uncovered GaAs (110) crystal face, etch step (*As)2(*AsH)GaBr → the surface without it + GaBr(g) (GaBr leaving; once the site has reacted with 1 HBr), 1.35 nm² surface cell; r2SCAN+rVV10 (remark: a structure isn't fully relaxed; it's only for a move to another site; the saddle may be that of another motion; charges from the smooth valence density); Bader charge of the reacting Ga atom at the transition state: 0.70 e
clean GaN (101̄0), reaction B(C2H5)3(g) → B(C2H5)2* + C2H5* (dissociative adsorption; B(C2H5)2 goes to the N atom and C2H5 to the Ga atom) at two top atoms that face each other across a trough (bare Ga and bare N), 1.32 nm² surface cell; r2SCAN+rVV10; Bader charge of the reacting Ga atom at the transition state: 1.63 e; Bader charge of the reacting N atom at the transition state: -1.77 e; Bader charge of the reacting B atom at the transition state: 1.98 e; Bader charge of the reacting C atom at the transition state: -0.55 e